At the r2SCAN+D4 level, α-TiNBr [Pmmn] shows a quadrupole resonance frequency of ⁷⁹Br of 51.37 MHz.